Calculated properties

Rh8Cu3Ga5 (space group Pm-3m)
functional: DFT (r2SCAN)
heat of formation: -0.51 eV atom⁻¹